Simulation summary

Crystal & Symmetry & Functional & Remark & Result \\
\hline
chalcopyrite CuBS$_{2}$ & - & HSE & - & p-type Fermi surface complexity factor calculated with the HSE06 hybrid functional 1.0; HSE06 hole effective mass along the lightest direction 0.76 m_0; largest principal hole effective mass (HSE06) 1.01 m_0; minimum vertical separation between the two highest valence bands near the VBM (HSE06) 0.27 eV; assured hole Fermi surface complexity factor (HSE06) 1.0; assured valence-band density of states effective mass at the HSE06 level 0.88 m_0 \\
Ag$_{3}$PSe$_{4}$ & Pmn2$_{1}$ & HSE & - & p-type Fermi surface complexity factor calculated with the HSE06 hybrid functional 3.2; HSE06 hole effective mass along the lightest direction 0.61 m_0; largest principal hole effective mass (HSE06) 5.26 m_0; minimum vertical separation between the two highest valence bands near the VBM (HSE06) 0.00 eV; assured hole Fermi surface complexity factor (HSE06) 3.2; assured valence-band density of states effective mass at the HSE06 level 2.53 m_0 \\
Cu$_{2}$Ga$_{2}$Te$_{3}$Se & C2 & HSE & - & p-type Fermi surface complexity factor calculated with the HSE06 hybrid functional 1.3; HSE06 hole effective mass along the lightest direction 0.42 m_0; largest principal hole effective mass (HSE06) 0.47 m_0; minimum vertical separation between the two highest valence bands near the VBM (HSE06) 0.03 eV; assured hole Fermi surface complexity factor (HSE06) 1.3; assured valence-band density of states effective mass at the HSE06 level 0.53 m_0 \\
MgSiAsP & I2$_{1}$2$_{1}$2$_{1}$ & HSE & - & p-type Fermi surface complexity factor calculated with the HSE06 hybrid functional 0.9; HSE06 hole effective mass along the lightest direction 0.31 m_0; largest principal hole effective mass (HSE06) 0.59 m_0; minimum vertical separation between the two highest valence bands near the VBM (HSE06) 0.18 eV; assured hole Fermi surface complexity factor (HSE06) 0.9; assured valence-band density of states effective mass at the HSE06 level 0.42 m_0 \\
Zn2Sn2AsP3 & C2 & HSE & - & p-type Fermi surface complexity factor calculated with the HSE06 hybrid functional 1.3; HSE06 hole effective mass along the lightest direction 0.27 m_0; largest principal hole effective mass (HSE06) 0.85 m_0; minimum vertical separation between the two highest valence bands near the VBM (HSE06) 0.03 eV; assured hole Fermi surface complexity factor (HSE06) 1.3; assured valence-band density of states effective mass at the HSE06 level 0.49 m_0 \\
CdAl$_{4}$Sb$_{4}$S & I$\bar{4}$ & HSE & - & p-type Fermi surface complexity factor calculated with the HSE06 hybrid functional 0.9; HSE06 hole effective mass along the lightest direction 0.64 m_0; largest principal hole effective mass (HSE06) 1.18 m_0; minimum vertical separation between the two highest valence bands near the VBM (HSE06) 0.15 eV; assured hole Fermi surface complexity factor (HSE06) 0.9; assured valence-band density of states effective mass at the HSE06 level 0.69 m_0 \\
Tl$_{2}$ZnGeTe$_{4}$ & I$\bar{4}$2m & HSE & - & p-type Fermi surface complexity factor calculated with the HSE06 hybrid functional 2.9; HSE06 hole effective mass along the lightest direction 0.40 m_0; largest principal hole effective mass (HSE06) 3.13 m_0; minimum vertical separation between the two highest valence bands near the VBM (HSE06) 0.38 eV; assured hole Fermi surface complexity factor (HSE06) 2.9; assured valence-band density of states effective mass at the HSE06 level 1.15 m_0 \\
CdSbP & C2 & HSE & - & p-type Fermi surface complexity factor calculated with the HSE06 hybrid functional 5.9; HSE06 hole effective mass along the lightest direction 0.07 m_0; largest principal hole effective mass (HSE06) 5.13 m_0; minimum vertical separation between the two highest valence bands near the VBM (HSE06) 0.20 eV; assured hole Fermi surface complexity factor (HSE06) 5.9; assured valence-band density of states effective mass at the HSE06 level 0.65 m_0 \\
Cu$_{2}$MgSnTe$_{4}$ & I$\bar{4}$2m & HSE & - & p-type Fermi surface complexity factor calculated with the HSE06 hybrid functional 1.6; HSE06 hole effective mass along the lightest direction 0.45 m_0; largest principal hole effective mass (HSE06) 0.48 m_0; minimum vertical separation between the two highest valence bands near the VBM (HSE06) 0.01 eV; assured hole Fermi surface complexity factor (HSE06) 1.6; assured valence-band density of states effective mass at the HSE06 level 0.63 m_0 \\
SrTiN2 & P4/nmm & HSE & - & p-type Fermi surface complexity factor calculated with the HSE06 hybrid functional 2.7; HSE06 hole effective mass along the lightest direction 0.46 m_0; largest principal hole effective mass (HSE06) 2.66 m_0; minimum vertical separation between the two highest valence bands near the VBM (HSE06) 0.00 eV; assured hole Fermi surface complexity factor (HSE06) 2.3; assured valence-band density of states effective mass at the HSE06 level 1.10 m_0 \\
HgZn$_{3}$S$_{4}$ & P$\bar{4}$3m & HSE & - & p-type Fermi surface complexity factor calculated with the HSE06 hybrid functional 2.3; HSE06 hole effective mass along the lightest direction 1.00 m_0; largest principal hole effective mass (HSE06) 1.00 m_0; minimum vertical separation between the two highest valence bands near the VBM (HSE06) 0.00 eV; assured hole Fermi surface complexity factor (HSE06) 2.3; assured valence-band density of states effective mass at the HSE06 level 1.72 m_0 \\
Cu$_{2}$ZnSnSeS$_{3}$ & P1 & HSE & - & p-type Fermi surface complexity factor calculated with the HSE06 hybrid functional 1.5; HSE06 hole effective mass along the lightest direction 0.50 m_0; largest principal hole effective mass (HSE06) 0.98 m_0; minimum vertical separation between the two highest valence bands near the VBM (HSE06) 0.02 eV; assured hole Fermi surface complexity factor (HSE06) 1.5; assured valence-band density of states effective mass at the HSE06 level 0.95 m_0 \\
CdZn$_{2}$Te$_{3}$ & Cc & HSE & - & p-type Fermi surface complexity factor calculated with the HSE06 hybrid functional 1.7; HSE06 hole effective mass along the lightest direction 0.47 m_0; largest principal hole effective mass (HSE06) 0.51 m_0; minimum vertical separation between the two highest valence bands near the VBM (HSE06) 0.01 eV; assured hole Fermi surface complexity factor (HSE06) 1.7; assured valence-band density of states effective mass at the HSE06 level 0.69 m_0 \\
PrLuSe$_{3}$ & Cmcm & HSE & without spin-orbit coupling & p-type Fermi surface complexity factor calculated with the HSE06 hybrid functional 1.2; HSE06 hole effective mass along the lightest direction 0.28 m_0; largest principal hole effective mass (HSE06) 1.21 m_0; minimum vertical separation between the two highest valence bands near the VBM (HSE06) 0.24 eV; assured hole Fermi surface complexity factor (HSE06) 1.2; assured valence-band density of states effective mass at the HSE06 level 0.65 m_0 \\
HgAl2Te4 & I-4 & HSE & - & p-type Fermi surface complexity factor calculated with the HSE06 hybrid functional 0.7; HSE06 hole effective mass along the lightest direction 0.42 m_0; largest principal hole effective mass (HSE06) 0.67 m_0; minimum vertical separation between the two highest valence bands near the VBM (HSE06) 0.11 eV; assured hole Fermi surface complexity factor (HSE06) 0.7; assured valence-band density of states effective mass at the HSE06 level 0.39 m_0 \\
Cu$_{2}$ZnSnTeSe$_{3}$ & Cm & HSE & - & p-type Fermi surface complexity factor calculated with the HSE06 hybrid functional 1.1; HSE06 hole effective mass along the lightest direction 0.19 m_0; largest principal hole effective mass (HSE06) 1.49 m_0; minimum vertical separation between the two highest valence bands near the VBM (HSE06) 0.08 eV; assured hole Fermi surface complexity factor (HSE06) 1.1; assured valence-band density of states effective mass at the HSE06 level 0.42 m_0 \\
BaCu2S2 & Pnma & HSE & - & p-type Fermi surface complexity factor calculated with the HSE06 hybrid functional 1.3; HSE06 hole effective mass along the lightest direction 0.35 m_0; largest principal hole effective mass (HSE06) 1.60 m_0; minimum vertical separation between the two highest valence bands near the VBM (HSE06) 0.15 eV; assured hole Fermi surface complexity factor (HSE06) 1.3; assured valence-band density of states effective mass at the HSE06 level 0.84 m_0 \\
chalcopyrite MgSiAs$_{2}$ & - & HSE & - & p-type Fermi surface complexity factor calculated with the HSE06 hybrid functional 0.9; HSE06 hole effective mass along the lightest direction 0.24 m_0; largest principal hole effective mass (HSE06) 0.51 m_0; minimum vertical separation between the two highest valence bands near the VBM (HSE06) 0.23 eV; assured hole Fermi surface complexity factor (HSE06) 0.9; assured valence-band density of states effective mass at the HSE06 level 0.35 m_0 \\
ZnAl$_{2}$Te$_{4}$ & I$\bar{4}$ & HSE & - & p-type Fermi surface complexity factor calculated with the HSE06 hybrid functional 1.1; HSE06 hole effective mass along the lightest direction 0.63 m_0; largest principal hole effective mass (HSE06) 0.64 m_0; minimum vertical separation between the two highest valence bands near the VBM (HSE06) 0.03 eV; assured hole Fermi surface complexity factor (HSE06) 1.1; assured valence-band density of states effective mass at the HSE06 level 0.65 m_0 \\
Cu$_{2}$SiTe$_{3}$ & Cc & HSE & - & p-type Fermi surface complexity factor calculated with the HSE06 hybrid functional 1.3; HSE06 hole effective mass along the lightest direction 0.12 m_0; largest principal hole effective mass (HSE06) 0.79 m_0; minimum vertical separation between the two highest valence bands near the VBM (HSE06) 0.09 eV; assured hole Fermi surface complexity factor (HSE06) 1.3; assured valence-band density of states effective mass at the HSE06 level 0.32 m_0 \\
defect chalcopyrite ZnGa$_{2}$Te$_{4}$ & - & HSE & - & p-type Fermi surface complexity factor calculated with the HSE06 hybrid functional 1.1; HSE06 hole effective mass along the lightest direction 0.52 m_0; largest principal hole effective mass (HSE06) 0.53 m_0; minimum vertical separation between the two highest valence bands near the VBM (HSE06) 0.03 eV; assured hole Fermi surface complexity factor (HSE06) 1.1; assured valence-band density of states effective mass at the HSE06 level 0.57 m_0 \\
BaSc$_{2}$Te$_{4}$ & Pnma & HSE & - & p-type Fermi surface complexity factor calculated with the HSE06 hybrid functional 1.1; HSE06 hole effective mass along the lightest direction 0.22 m_0; largest principal hole effective mass (HSE06) 0.70 m_0; minimum vertical separation between the two highest valence bands near the VBM (HSE06) 0.08 eV; assured hole Fermi surface complexity factor (HSE06) 1.1; assured valence-band density of states effective mass at the HSE06 level 0.39 m_0 \\
CuCd2GaTe4 & I-42m & HSE & - & p-type Fermi surface complexity factor calculated with the HSE06 hybrid functional 0.8; HSE06 hole effective mass along the lightest direction 0.44 m_0; largest principal hole effective mass (HSE06) 0.48 m_0; minimum vertical separation between the two highest valence bands near the VBM (HSE06) 0.06 eV; assured hole Fermi surface complexity factor (HSE06) 0.8; assured valence-band density of states effective mass at the HSE06 level 0.41 m_0 \\
CuAlTe2 & I-42d & HSE & - & p-type Fermi surface complexity factor calculated with the HSE06 hybrid functional 1.1; HSE06 hole effective mass along the lightest direction 0.43 m_0; largest principal hole effective mass (HSE06) 0.53 m_0; minimum vertical separation between the two highest valence bands near the VBM (HSE06) 0.01 eV; assured hole Fermi surface complexity factor (HSE06) 1.1; assured valence-band density of states effective mass at the HSE06 level 0.53 m_0 \\
B3 BeS & - & HSE & - & p-type Fermi surface complexity factor calculated with the HSE06 hybrid functional 2.4; HSE06 hole effective mass along the lightest direction 0.77 m_0; largest principal hole effective mass (HSE06) 0.77 m_0; minimum vertical separation between the two highest valence bands near the VBM (HSE06) 0.00 eV; assured hole Fermi surface complexity factor (HSE06) 2.4; assured valence-band density of states effective mass at the HSE06 level 1.38 m_0 \\
Ga$_{7}$AlAs$_{8}$ & F$\bar{4}$3m & HSE & - & p-type Fermi surface complexity factor calculated with the HSE06 hybrid functional 2.0; HSE06 hole effective mass along the lightest direction 0.41 m_0; largest principal hole effective mass (HSE06) 0.41 m_0; minimum vertical separation between the two highest valence bands near the VBM (HSE06) 0.00 eV; assured hole Fermi surface complexity factor (HSE06) 2.0; assured valence-band density of states effective mass at the HSE06 level 0.63 m_0 \\
Pb$_{5}$Te$_{4}$Se & I4/mmm & HSE & - & p-type Fermi surface complexity factor calculated with the HSE06 hybrid functional 5.4; HSE06 hole effective mass along the lightest direction 0.06 m_0; largest principal hole effective mass (HSE06) 0.09 m_0; minimum vertical separation between the two highest valence bands near the VBM (HSE06) 0.10 eV; assured hole Fermi surface complexity factor (HSE06) 5.4; assured valence-band density of states effective mass at the HSE06 level 0.21 m_0 \\
AgAl$_{3}$As$_{2}$Te$_{2}$ & P$\bar{4}$m2 & HSE & - & p-type Fermi surface complexity factor calculated with the HSE06 hybrid functional 2.2; HSE06 hole effective mass along the lightest direction 0.48 m_0; largest principal hole effective mass (HSE06) 3.17 m_0; minimum vertical separation between the two highest valence bands near the VBM (HSE06) 0.13 eV; assured hole Fermi surface complexity factor (HSE06) 0.9; assured valence-band density of states effective mass at the HSE06 level 0.58 m_0 \\
BaCuSeF & P4/nmm & HSE & - & p-type Fermi surface complexity factor calculated with the HSE06 hybrid functional 2.4; HSE06 hole effective mass along the lightest direction 0.61 m_0; minimum vertical separation between the two highest valence bands near the VBM (HSE06) 0.12 eV; assured hole Fermi surface complexity factor (HSE06) 2.2; assured valence-band density of states effective mass at the HSE06 level 1.48 m_0 \\
Ga$_{2}$SiTe & I$\bar{4}$2d & HSE & - & p-type Fermi surface complexity factor calculated with the HSE06 hybrid functional 0.8; HSE06 hole effective mass along the lightest direction 0.33 m_0; largest principal hole effective mass (HSE06) 0.43 m_0; minimum vertical separation between the two highest valence bands near the VBM (HSE06) 0.07 eV; assured hole Fermi surface complexity factor (HSE06) 0.8; assured valence-band density of states effective mass at the HSE06 level 0.31 m_0 \\
Mg2Sn2As3P & C2 & HSE & - & p-type Fermi surface complexity factor calculated with the HSE06 hybrid functional 1.0; HSE06 hole effective mass along the lightest direction 0.28 m_0; largest principal hole effective mass (HSE06) 0.97 m_0; minimum vertical separation between the two highest valence bands near the VBM (HSE06) 0.03 eV; assured hole Fermi surface complexity factor (HSE06) 1.0; assured valence-band density of states effective mass at the HSE06 level 0.49 m_0 \\
InGa$_{2}$N$_{3}$ & Cmc2$_{1}$ & HSE & - & p-type Fermi surface complexity factor calculated with the HSE06 hybrid functional 1.7; HSE06 hole effective mass along the lightest direction 1.30 m_0; largest principal hole effective mass (HSE06) 1.55 m_0; minimum vertical separation between the two highest valence bands near the VBM (HSE06) 0.01 eV; assured hole Fermi surface complexity factor (HSE06) 1.7; assured valence-band density of states effective mass at the HSE06 level 1.98 m_0 \\